DFT results

orthorhombic TaMoNb4W10 (Amm2, no. 38) was studied in PET-OMat-S (machine-learned potential), where its isotropic aggregate VS equals 2.458 km/s and its Debye temperature from elastic wave velocities equals 321.2 K.

Within PBEsol, the (001) orthorhombic Sc6Ru5Co surface (Immm, no. 71) (13.4 Å film) is found to have a near-Fermi-level density of states (DOS, window half-width ≈ 0.2 eV) of 0.744 states/eV per atom.

Ag_Ta in trirutile NiTa2O6 (25% Ag) was studied in r2SCAN+rVV10, where its net μ_spin per cell equals 2 Bohr magnetons and its largest single-site spin moment (m_max) equals 0.950 Bohr magnetons.

Li8O2Br3Cl (Amm2) was studied in LDA, where its mean atomic volume equals 13.5 Å3/atom.

Within HISS, AgCu5 (Amm2) is found to have a theoretical energy band gap of 0.00 eV.

Within mBEEF, the (100) orthorhombic Ge5Si3C2 surface (Imm2, no. 44) (7.2 Å film) (remark: doubtful: it includes the strain energy of another functional's geometry) is found to have a surface energy per unit area of 1.16 J/m².

Within N12, a neutral Ag-on-Pt antisite in Y2PtAg (P4/mmm) (32-atom cell, from the pure elements) (remark: doubtful: it includes the strain energy of another functional's geometry) is found to have a formation energy E_f of 1.65 eV.

Within rVV10, the (001) monoclinic BaTeSe2 surface (C2/c, no. 15) (3.6 Å film) is found to have an EA of 3.52 eV.

CdBiSb (P3m1) was studied in OFR2 (remark: doubtful), where its average vF equals 7.784 10⁵ m/s.

Bi substituting for Te (site 2 of 3) in Zn2STe (Cm) (1 in 9) was studied in r2SCAN+SOC (remark: doubtful: it includes the strain energy of another functional's geometry), where its substitutional energy equals 1.93 eV.

Within TASK, the (010) monoclinic Mg2Cd2S3Se surface (Cm, no. 8) (10.3 Å film) is found to have a valence band maximum below the vacuum level of 6.35 eV.

Within LDA, tetragonal Sr2CaBN3 (P4/mmm, no. 123) is found to have a me* of 0.29 m₀.

Se_I in monoclinic PoSbI (C2/m, no. 12) (1 in 12) was studied in BEEF-vdW (remark: doubtful: it includes the strain energy of another functional's geometry), where its substitutional energy equals 1.12 eV.

Fe_W in tetragonal CaWO4 (25% Fe) was studied in r2SCAN, where its theoretical highest occupied to lowest unoccupied eigenvalue gap equals 1.725 eV.

Within r2SCAN, Ta_V (9-fold site) in orthorhombic SrV3O7 (Pmmn, no. 59) (1 in 12) is found to have a substitutional energy of 0.32 eV.

Within SevenNet-l3i5 (machine-learned potential), tetragonal TaNb4Mo5 (P4/mmm, no. 123) is found to have a mean atomic volume of 17.0 Å3/atom.

Within HSE06, Ag substituting for Ga in L12 Fe3Ga (Pm-3m) (1 in 8) is found to have a substitutional energy of 1.37 eV.

C_O (site 1 of 3) in orthorhombic Sr2Cu3O5 (Cmmm, no. 65) (5% C) was studied in SCAN+rVV10, where its near-Fermi-level density of states (DOS, window half-width ≈ 0.4 eV) equals 0.317 states/eV per atom.

Within LDA, a sheet of rhombohedral ZrBrCl (R3m, no. 160) (1 layer) is found to have a directionally averaged hole effective mass (harmonic mean) of 0.437 m₀.

A sheet of rhombohedral As2SSe2 (R-3m, no. 166) (3 layers) was studied in r2SCAN+D3(BJ), where its valence band maximum below the vacuum level equals 5.27 eV.

A neutral Se vacancy (site 2 of 3) in TeSe5 (C2) (36-atom cell) was studied in vdW-DF-cx, where its theoretical highest occupied to lowest unoccupied eigenvalue gap equals 0.000 eV.

the (101) tetragonal Zr4NiCu surface (P4/mcc, no. 124) (8.0 Å film) was studied in EAM (force field), where its surface energy per unit area equals 1.90 J/m².

The (110) surface of Tl2Cu2SnSe4 (Fmm2) (12.0 Å film) was studied in PBEsol, where its valence band maximum below the vacuum level equals 5.17 eV.

Within MVS, the (11-20) trigonal In3GaAs4 surface (P3m1, no. 156) (10.5 Å film) is found to have a valence band maximum below the vacuum level of 5.61 eV.

Within GAM, trigonal Hf2Ni4ZnAl (P-3m1, no. 164) (remark: doubtful: it includes the strain energy of another functional's geometry) is found to have a ΔEf of -0.34 eV per atom.

Within r2SCAN+SOC, V substituting for Nb (7-fold site) in Nb3B4 (C2/m) (1 in 15) is found to have a near-Fermi-level density of states (DOS, window half-width ≈ 0.4 eV) of 0.299 states/eV per atom.

Within r2SCAN, V_Zr× in a sheet of ZrI2 (36-atom cell) is found to have a valence band maximum below the vacuum level of 4.24 eV.

Within PBEsol, V_Nb× (site 2 of 5) in tetragonal TaNb14Sn (P4/mmm, no. 123) (32-atom cell) is found to have a near-Fermi-level density of states (DOS, window half-width ≈ 0.4 eV) of 1.067 states/eV per atom.

Within PET-OMat-S (machine-learned potential), tetragonal Sc5RuPd4 (P4/mmm, no. 123) (remark: without LO-TO splitting) is found to have a highest-frequency Γ mode without LO–TO splitting of 298 cm-1.

Within HSE06, Cr_Hf× in cubic HfTiCr4 (F-43m, no. 216) (24-atom cell, from the pure elements) (remark: doubtful: it includes the strain energy of another functional's geometry) is found to have a formation energy E_f of 2.62 eV.

Within SCAN, Rh5Si3 (Pbam) (remark: doubtful: it includes the strain energy of another functional's geometry) is found to have a ΔEf of -0.82 eV per atom.

Within PBEsol, Mn substituting for Cr in ScCrO4 (Cmcm) (1 in 6) is found to have a near-Fermi-level density of states (DOS, window half-width ≈ 0.4 eV) of 0.382 states/eV per atom, a near-EF spin polarization of 88.51 %, a net μ_spin per cell of 7 Bohr magnetons and a largest single-site spin moment (m_max) of 1.475 Bohr magnetons.